Calculated properties

La12V6Sn (No. 148) (spin polarisation off) was studied in DFT-r2SCAN, where its ΔH_f equals 0.21 eV per atom.
CuAgC (No. 146) was studied in DFT-r2SCAN, where its volume per atom equals 13.3 Å³/atom.